First-principles data

tetragonal Mg₄GaSn₅ (P4/mmm), (110) slab, t_film = 7.1 Å by DFT-HSE06 → theoretical band gap Eg 0.00 eV
SrPd₄Bi₂, (001)-oriented film, with a thickness of about 11 Å, orientation given in the ordered crystal's own axes by DFT-HSE06 → theoretical band gap Eg 0.00 eV
TiRhGe, (11-20) film, about 9 Å thick (on the ordered crystal's own axes), with Cu for the outermost Rh by DFT-HSE06 → theoretical band gap Eg 0.00 eV
Pd₈Cu, (110)-oriented film, film thickness ~12 Å, {100}-oriented with respect to the parent cubic axes, Pt in place of the outermost Pd by DFT-r2SCAN → theoretical band gap Eg 0.00 eV
orthorhombic ScTi₂N₂ (Immm), (010) slab, t_film = 4.1 Å by DFT-HSE06 → theoretical band gap Eg 0.00 eV
Heusler TiPd2Al (Fm-3m), (110) surface, 10.9 Å film by DFT-HSE06 → theoretical band gap Eg 0.00 eV
MoCo5 (P-62m), (10-10) surface, 11.3 Å film by HSEsol → theoretical band gap Eg 0.00 eV
Ta₅Mo₂, (001)-oriented film, film thickness ~14 Å, {310}-oriented with respect to the parent cubic axes, V in place of the outermost Ta by DFT-HSE06 → theoretical band gap Eg 0.00 eV
tetragonal Ta₈Ir (I4/mmm), (110) slab, t_film = 13.7 Å by HSE12s → theoretical band gap Eg 0.00 eV
Ag2Te2S (C2/m), (010) surface, 6.4 Å film by DFT-HSE06 → theoretical band gap Eg 0.00 eV
rhombohedral FeIr₂Pd (R3m), (112̄0) slab, t_film = 5.4 Å by DFT-HSE06 → theoretical band gap Eg 0.00 eV
Y2Au2Bi (P4/mbm), (101) surface, 10.3 Å film by DFT-HSE06 → theoretical band gap Eg 0.00 eV
LiScSi₂O₆ clinopyroxene (C2/c) by HISS → theoretical band gap Eg 8.15 eV
Ba4P2O (Cmce), (110) surface, 9.7 Å film by HISS+SOC → theoretical band gap Eg 1.52 eV
Nb4InC2Se (P-6m2), (11-20) surface, 8.1 Å film by HSEsol → theoretical band gap Eg 0.00 eV
triclinic Ru₃Pt₃Ag₄Cu₄ (P1̄) by optB88-vdW → theoretical band gap Eg 0.00 eV
TaNb4Mn5 (P4/mmm), (101) surface, 8.9 Å film by WC → theoretical band gap Eg 0.00 eV
cubic Co₇Pt (Fm3̄m) by OFR2 → theoretical band gap Eg 0.00 eV
hexagonal Cr₃N (P6₃22), (112̄0) slab, t_film = 11.5 Å by mBEEF → theoretical band gap Eg 0.00 eV
tetragonal Mg₂Zn₂Al (P4/mbm), (100) slab, t_film = 6.6 Å by DFT-HSE06 → theoretical band gap Eg 0.00 eV
GeN3Br (P21/m) by DFT-PBEsol → theoretical band gap Eg 2.68 eV
rhombohedral CoPd₃Se₆ (R3̄) by vdW-DF-C09 → theoretical band gap Eg 0.00 eV
CV₂, (110)-oriented film, film thickness ~7 Å by DFT-HSE06 → theoretical band gap Eg 0.00 eV
Mg3Au2Zn (P4/mmm) by DFT-PBEsol → theoretical band gap Eg 0.00 eV